PBEsol predicts that Ir2ZrSc in Cmmm has a ρ(300 K) of 14.2 μΩ cm.
r²SCAN predicts that Pt2MgBaSi in I-4m2 has a ρ(300 K) of 37.9 μΩ cm.
PBEsol predicts that NbTiSi2 in Pmc21 has a ρ(300 K) of 32.9 μΩ cm.
PBEsol gives TiHfB4 in P6/mmm (2/2 SL) a ρ(300 K) of 6.2 μΩ cm.
PBEsol gives YNb2Al4 in I4/mmm a ρ(300 K) of 31.6 μΩ cm.
PBEsol predicts that Ta2NiAl3 in P63/mmc has a ρ(300 K) of 16.8 μΩ cm.
PBEsol gives Rh in P63/mmc (+1% biaxial strain in the (0001) plane) a ρ(300 K) of 7.9 μΩ cm. In the lab, unstrained Rh (Fm-3m) shows a resistivity of 4.5 μΩ cm (293 K, wrought metal).
r²SCAN predicts that Al3Li2NiY3 in P-62m (at the lattice parameters of Y3NiZn2Al3) (remark: doubtful: a missing or small moment may come from starting with too little spin, or none) has a ρ(300 K) of 73.0 μΩ cm.
r²SCAN predicts that NiTiSi in P4/nmm (at the lattice parameters of ZrNiSi) has a ρ(300 K) of 54.9 μΩ cm.
PBEsol predicts that PtMoVTi in F-43m has a ρ(300 K) of 45.3 μΩ cm.
r²SCAN gives AlB2-type ZrB2 in P6/mmm (remark: doubtful: two programs disagree under PBEsol) a ρ(300 K) of 5.2 μΩ cm. In experiments on it, the resistivity is 9.2 μΩ cm (AlB2 type, 293 K).
r²SCAN gives Al3ZnLa in I-4m2 a ρ(300 K) of 27.7 μΩ cm.
PBEsol gives Al3CuPd2 in P-3m1 a ρ(300 K) of 7.6 μΩ cm.
r²SCAN gives PtLaMg in P4/nmm a ρ(300 K) of 33.2 μΩ cm.
r²SCAN gives AlGaHf in P4/nmm a ρ(300 K) of 22.6 μΩ cm.
r²SCAN gives Al2NiPt in Fm-3m a ρ(300 K) of 9.8 μΩ cm.
r²SCAN gives NbTa2HfC4 in Pmm2 (at the lattice parameters of HfTa2VC4) a ρ(300 K) of 20.6 μΩ cm.
PBEsol gives Zr4GeSi in I422 a ρ(300 K) of 20.0 μΩ cm.
PBEsol gives SrCu4In in F-43m a ρ(300 K) of 16.6 μΩ cm.
PBEsol predicts that GaAgV in P4/nmm has a ρ(300 K) of 17.3 μΩ cm.
PBEsol predicts that AuTi4C2S in P-6m2 has a ρ(300 K) of 60.5 μΩ cm.
r²SCAN predicts that In2Hf in P4/mmm (remark: doubtful: two programs disagree under PBEsol) has a ρ(300 K) of 16.9 μΩ cm.
PBEsol gives Zr5C2N3 in P-6m2 (on the lattice of Nb5C2N3) a ρ(300 K) of 38.2 μΩ cm.
PBEsol predicts that Ni5AuSn2 in Amm2 has a ρ(300 K) of 12.2 μΩ cm.